| Formula | Space group | Theory | Remark | Result |
|---|---|---|---|---|
| tetragonal Ni$_4$NbTi$_5$ | P4/mmm | r²SCAN | - | real part of the dielectric function at 633 nm -2.1; ε$_2$ at 633 nm 17 |
| orthorhombic AgYCaS$_3$ | Cmcm | r²SCAN | - | c-axis hole effective mass 0.54 m_0; a-axis hole effective mass 1.4 m_0; hole eff. mass (b direction) 2.3 m_0 |
| triclinic Ga$_2$Ni$_{13}$ | P-1 | r²SCAN | - | net magnetization 0.46 Bohr magnetons per atom |
| monoclinic W$_2$NdKO$_8$ | C2/m | HSE06 | 4f levels left out | calculated E$_g$ 5.18 eV |